First-principles data

Mo(110) with half a monolayer of O adsorbed at three-fold hollows in a (2×1) pattern, C atom (in C3H8N; bonded to 2 H, N and C) of reacted Zr(NEtMe)4 (split into C9H24N3Zr (on Mo and O) and C3H8N (on Mo)), 0.55 nm⁻² coverage by RPBE ΔSCF on r2SCAN+rVV10 geometries (remark: its lab check passed, but had no case like this; other products may be lower) -> core-level C 1s binding energy (from the Fermi level, calibrated to one measured line) 285.20 eV